Crystal & Space group & Case & Functional & Remark & Theoretical bandgap energy [eV] \\
\hline
InPd$_{4}$Sb$_{3}$ (100) & Imm2 & 8.1 Å film & LDA & - & 0.00 \\
Ba$_{3}$Cd$_{4}$Au$_{4}$ & Immm & - & r2SCAN & - & 0.00 \\
SrAuCuSi$_{2}$ (100) & I$\bar{4}$m2 & 8.5 Å film & HSE06 & - & 0.00 \\
ordered Cd$_{0.5}$Hg$_{0.5}$S (11$\bar{2}$0) & P3m1 & 8.3 Å film & HSE06 & - & 2.25 \\
ZrTiSe$_{2}$S$_{2}$ & P2/m & - & HSE06+D3(BJ) & - & 0.75 \\
Pd$_{5}$Ag & P4/mmm & - & HSE06 & - & 0.00 \\
YAuCuIn (110) & F$\bar{4}$3m & 7.1 Å film & HSE06 & - & 0.00 \\
Nb$_{2}$MnSi$_{2}$ (100) & P4/mbm & 12.6 Å film & HSE06 & not the ground state & 0.00 \\
La4Cu2O & I4/mmm & - & HISS & - & 0.00 \\
SrAuCuGe$_{2}$ (100) & I$\bar{4}$m2 & 10.9 Å film & r2SCAN+SOC & - & 0.00 \\
Sn2Ge3Se4Te & Cm & - & r2SCAN & - & 0.37 \\
Ag$_{2}$CdSiSe$_{2}$Te$_{2}$ (110) & Fmm2 & 9.1 Å film & PBEsol & - & 0.91 \\